{"compound": "a single Rh adatom on Mo(110), with half a layer of O in threefold hollows (2×1)", "method": "r²SCAN+rVV10", "shortest distance to an Mo atom at the transition state of the lowest-barrier hop [angstrom]": 2.28, "height above the topmost atom of the clean surface at the saddle point of the lowest-barrier hop [angstrom]": 0.80, "QTAIM (Bader) charge at the saddle point of the lowest-barrier hop [e]": -0.25, "magnitude of the adatom's Hirshfeld magnetic moment (spin only) at the easiest hop's transition state [μ_B]": 0.00}